Within r2SCAN+rVV10, Cu(111) with adsorbed Co<sub>2</sub>(CO)<sub>8</sub> and no other surface species or termination layer (coverage 1.14 per nm², intact) (remark: at best metastable, as a reacted form is lower in r2SCAN+rVV10) is found to have a shortest bond from adsorbate Co to surface Cu of 2.65 Å, a shortest bond from adsorbate C to surface Cu of 1.98 Å, a largest Δd(Co-C) on adsorption of 0.167 Å, a largest Co-Co bond length change upon adsorption of 0.165 Å and a largest Δd(C-O) on adsorption of 0.027 Å.